First-principles data

- CrFeCo4Al2 [R-3m], Cd substituting for Al, 25% Cd: AM05 DOS within ~0.4 eV of E_F 0.824 states/eV per atom, spin polarization ratio near the Fermi energy 44.82 %, total magnetization of the cell 15.15 Bohr magnetons, maximum spin magnetic moment on a single atom 2.656 Bohr magnetons
- Pd5Cd [C2/m]: DFT-r2SCAN DOS within ~0.4 eV of E_F 1.155 states/eV per atom, G_H 47.22 GPa, polycrystalline Young's modulus (Hill) 129.2 GPa, Poisson's ratio (Voigt–Reuss–Hill average) 0.368, longitudinal wave speed c_L in a polycrystal 4.442 km s⁻¹, polycrystalline shear wave velocity 2.028 km s⁻¹
- NiSeS [P2_13], substitutional Pd on the Ni site (Pd_Ni), 1 in 8: DFT-r2SCAN DOS within ~0.4 eV of E_F 0.679 states/eV per atom
- HfFeIn5 [Pmmm], neutral Hf vacancy (V_Hf), 28-atom cell: r²SCAN+rVV10 DOS within ~0.4 eV of E_F 0.392 states/eV per atom, total magnetization of the cell 0.000 Bohr magnetons, maximum spin magnetic moment on a single atom 2.578 Bohr magnetons
- ScTiMn4 [F-43m]: r²SCAN+rVV10 (remark: doubtful) DOS within ~0.4 eV of E_F 0.799 states/eV per atom, spin polarization ratio near the Fermi energy 29.34 %, maximum spin magnetic moment on a single atom 1.419 Bohr magnetons
- LaThPt4Si4 [C2/m], substitutional Al on the Si site (Al_Si) (site 2 of 2), 1 in 12: DFT-r2SCAN (remark: doubtful: the cells may differ in a second way, such as a distortion that only some of them made, so their differences needn't come from the stated change) DOS within ~0.4 eV of E_F 0.430 states/eV per atom
- Hf3RhCu2Al3 [P31m]: DFT-r2SCAN DOS within ~0.4 eV of E_F 0.575 states/eV per atom
- Y3Ag2Al [P-3m1], neutral Ag vacancy (V_Ag), 36-atom cell: DFT-PBEsol DOS within ~0.4 eV of E_F 0.833 states/eV per atom
- Ag7In [Fm-3m], substitutional Zn on the In site (Zn_In), 1 in 4: DFT-HSE06 DOS within ~0.4 eV of E_F 0.211 states/eV per atom
- Ir2Cu3Al5 [C2/m]: rev-vdW-DF2 DOS within ~0.4 eV of E_F 0.307 states/eV per atom
- FeAlGe [I4mm]: DFT-PBEsol DOS within ~0.4 eV of E_F 0.331 states/eV per atom, spin polarization ratio near the Fermi energy 17.10 %, maximum spin magnetic moment on a single atom 1.123 Bohr magnetons
- Sc5CSe4 [I4/m], neutral Sc self-interstitial (Sc_i), 30-atom cell: HSE12s DOS within ~0.4 eV of E_F 0.385 states/eV per atom
- CrTeSe4 [P2/m]: DFT (LDA) DOS within ~0.4 eV of E_F 0.363 states/eV per atom, spin polarization ratio near the Fermi energy 55.21 %, maximum spin magnetic moment on a single atom 2.370 Bohr magnetons
- TiVSi4 [C2/m], neutral vanadium vacancy (Vac_V), 36-atom cell: r²SCAN+D3(BJ) DOS within ~0.4 eV of E_F 0.339 states/eV per atom
- Sc4AsTe3 [Cmmm], substitutional Ni on the As site (Ni_As), 1 in 4: optPBE-vdW DOS within ~0.4 eV of E_F 0.583 states/eV per atom
- HfTi2Ir2PdZnIn2 [Amm2]: BLYP DOS within ~0.4 eV of E_F 0.562 states/eV per atom